amorphous InGaZnO4 (a-InGaZnO4), In atom (neighbours O at 2.10, 2.11, 2.12, 2.19 and 2.43 Å; nearest metal Ga at 3.33 Å; 2.53 Å from the defect) at an O vacancy (charge +1; the missing O was bonded to 3 In and 1 Ga; nearest metals In at 2.1 Å, In at 2.3 Å, Ga at 2.3 Å, In at 2.5 Å and Ga at 3.4 Å)
functional: HSE06 on r2SCAN geometries
remark: not checked against measurements; a learned potential made the glass; it may ionize in a larger cell; this method's Ga and In couplings were 30 to 70% too small in two measured radicals; the isotropic part lacks core polarization; this form is never the stable one in HSE06
isotropic hyperfine constant A_iso of ¹¹⁵In: 774 MHz
smallest-magnitude eigenvalue of the In-115 hyperfine matrix: 772 MHz
principal value of A(¹¹⁵In) with the second-largest magnitude: 773 MHz
¹¹⁵In HFCC (largest-magnitude principal component): 779 MHz